First-principles data

crystal	space group	case	method	remark	density of states within about 0.4 eV of the Fermi level [states/eV per atom]
TaNb5C6	P-3m1	substitutional phosphorus impurity at the carbon site (P(C)) (site 3 of 3), on 1 of 24 sublattice sites	r2SCAN+SOC	-	0.320
LaNiN	P42/mmc	substitutional chlorine impurity at the nitrogen site (Cl(N)), on 1 of 8 sublattice sites	DFT (r2SCAN)	-	0.483
Hf6ZrN7	C2/m	neutral H interstitial, 42-atom cell	r2SCAN+SOC	-	0.289
Co2Ni2IrAl5	C2/m	-	DFT (LDA)	-	0.489
Ca2Nb3O8	C2/m	-	HSE03	-	0.205
Y3Cu	P4/mmm	-	DFT (LDA)	-	1.357
ZrPdAs	P31m	-	HSEsol	-	0.507
IrCoZn6	Pmm2	-	r2SCAN+rVV10	-	0.409
TaGe2	P3212	neutral germanium monovacancy (V(Ge)), supercell size: 27 atoms	optB88-vdW	-	0.341
AgGa7	Fm-3m	substitutional germanium impurity at the gallium site (Ge(Ga)) (next to 12 Ga), on 1 of 28 sublattice sites	r2SCAN+SOC	doubtful	0.377
LaZnAl	Pnma	-	DFT-PBEsol	-	0.584
Pd3Al	P4/mbm	neutral interstitial hydrogen (H(i)), supercell size: 32 atoms	BEEF-vdW	-	0.506
Ca3Pd2	P4/mbm	neutral interstitial nitrogen (N(i)), supercell size: 30 atoms	hybrid DFT (HSE06)	-	0.332
Ti3CN2	P4/nmm	neutral nitrogen monovacancy (V(N)) (site 2 of 2), supercell size: 48 atoms	DFT-PBEsol	-	0.328
Hf3N	P6322	neutral nitrogen monovacancy (V(N)), supercell size: 24 atoms	LDA+SOC	-	0.684
Sc2PdZn5	P21/m	-	HISS	-	0.337